Simulation summary

RPBE gives columbium (#229) (under (123)[-1-11] shear, all other stress components relaxed) a true shear stress τ at γ = 1.4% of 0.39 GPa, a true shear stress τ at γ = 3.5% of 0.73 GPa, a true shear stress τ at γ = 7% of 1.93 GPa, a true shear stress τ at γ = 10.5% of 3.45 GPa, a true shear stress τ at γ = 14% of 4.80 GPa and a true shear stress τ at γ = 17.5% of 5.73 GPa.